Computed values

Within DFT-PBEsol, trigonal ZrHfSiO₆ [P3m1, #156] (remark: doubtful) is found to have a directionally averaged hole effective mass (harmonic mean) of 1.302 mₑ.
Within DFT-r2SCAN, K3SbO4 [P-43n] (-1.5% biaxial strain in the (001) plane) (remark: doubtful) is found to have a directionally averaged hole effective mass (harmonic mean) of 5.585 mₑ.
Within mBJ, monoclinic C₂H₆Zn [P2₁/c, #14] (remark: doubtful) is found to have a directionally averaged hole effective mass (harmonic mean) of 3.123 mₑ.
monoclinic ScCsH₂P₂O₈ [P2₁/c, #14] was studied in DFT-r2SCAN (remark: doubtful), where its directionally averaged hole effective mass (harmonic mean) equals 2.828 mₑ.
monoclinic SbNSe [P2₁/c, #14] was studied in r2SCAN+D3(BJ), where its directionally averaged hole effective mass (harmonic mean) equals 0.294 mₑ.
tetragonal SnGeSi₄N₈ [I-4, #82] was studied in BEEF-vdW, where its directionally averaged hole effective mass (harmonic mean) equals 1.614 mₑ, its arithmetic mean of the Voigt and Reuss shear moduli equals 115.5 GPa, its modulus of elasticity (Hill average) equals 293.4 GPa, its elastic stiffness constant C11 equals 324.8 GPa and its elastic stiffness constant C12 equals 162.0 GPa.
trigonal MgSnF₆ (magnesium hexafluorostannate) [P312, #149] was studied in MGGAC (remark: doubtful), where its directionally averaged hole effective mass (harmonic mean) equals 5.772 mₑ.
Within r2SCAN+rVV10, K5AgO2Se [P4/mmm] (+2% uniaxial strain along [001], other dimensions held) (remark: doubtful) is found to have a directionally averaged hole effective mass (harmonic mean) of 2.327 mₑ.
monoclinic Al₇N₂P₂As₃ [Cm, #8] was studied in DFT-r2SCAN, where its directionally averaged hole effective mass (harmonic mean) equals 0.424 mₑ.
trigonal Sb₄TeSe₃Cl₄ [P3m1, #156] ((0001) biaxial strain, ε = -1.6%) was studied in DFT (LDA), where its directionally averaged hole effective mass (harmonic mean) equals 0.517 mₑ, its energy difference ΔE with respect to the unstrained lattice equals 3.058 meV/atom and its average in-plane normal stress (+ tensile, − compressive) equals -1.133 GPa.
Within DFT-r2SCAN, orthorhombic CdCu₂SiTe₄ [Ama2, #40] (+4.5% shear, axes [100] and [010]) is found to have a directionally averaged hole effective mass (harmonic mean) of 0.209 mₑ, an energy difference ΔE with respect to the unstrained lattice of 2.761 meV/atom and a shear stress component of 0.696 GPa.
tetragonal K₃Mg₂F₇ (potassium magnesium fluoride) [I4/mmm, #139] was studied in DFT-r2SCAN, where its directionally averaged hole effective mass (harmonic mean) equals 3.521 mₑ and its median photon energy hν for optical transitions equals 19.09 eV.
monoclinic Al₇InP₂As₆ [Pm, #6] was studied in DFT-PBEsol, where its directionally averaged hole effective mass (harmonic mean) equals 0.257 mₑ.
monoclinic BaSbO₃ [C2/m, #12] was studied in DFT (LDA) (remark: doubtful), where its directionally averaged hole effective mass (harmonic mean) equals 0.643 mₑ.
trigonal W₃Se₂Te₄ [P3m1, #156] (+0.8% [1-100] uniaxial strain) was studied in SCAN, where its directionally averaged hole effective mass (harmonic mean) equals 0.592 mₑ.
Within DFT-r2SCAN, monoclinic Mg₂CdSn₃O₆ (magnesium cadmium tin oxide) [Cm, #8] is found to have a directionally averaged hole effective mass (harmonic mean) of 0.836 mₑ.
Within DFT (LDA), a two-dimensional crystal of Sn₂SeTe is found to have a directionally averaged hole effective mass (harmonic mean) of 0.072 mₑ.
Within DFT-r2SCAN, monoclinic strontium aluminate is found to have a directionally averaged hole effective mass (harmonic mean) of 4.025 mₑ.
Within DFT-r2SCAN, monoclinic LaY₃Ge₂Mo₂O₁₆ [C2, #5] ((010) biaxial strain, ε = +1.5%) (remark: doubtful) is found to have a directionally averaged hole effective mass (harmonic mean) of 4.509 mₑ.
monoclinic C₃H₉ISn [P2₁/m, #11] was studied in HLE17 (remark: doubtful), where its directionally averaged hole effective mass (harmonic mean) equals 4.928 mₑ.
monoclinic Sn₂PtS₆ (tin platinum sulfide) [C2/m, #12] was studied in optPBE-vdW, where its directionally averaged hole effective mass (harmonic mean) equals 0.823 mₑ.
trigonal SrBa₃Ge₂O₆ [P-3m1, #164] (+2% biaxial strain in (10-10), no Poisson relaxation) was studied in rev-vdW-DF2, where its directionally averaged hole effective mass (harmonic mean) equals 0.944 mₑ.
cubic C₁₂O₁₂Ru₄S₄ [I-43m, #217] (at 4.5 GPa) was studied in GLLB-SC (remark: doubtful), where its directionally averaged hole effective mass (harmonic mean) equals 4.972 mₑ.
orthorhombic CaZn₂O₃ (calcium zinc oxide) [Immm, #71] (cell parameters taken from SrZn₂O₃) was studied in DFT-PBEsol, where its directionally averaged hole effective mass (harmonic mean) equals 1.116 mₑ, its arithmetic mean of the Voigt and Reuss shear moduli equals 36.90 GPa, its modulus of elasticity (Hill average) equals 98.77 GPa, its Poisson's ratio (Voigt–Reuss–Hill average) equals 0.338 and its longitudinal sound velocity vl (polycrystalline) equals 5.511 km s⁻¹.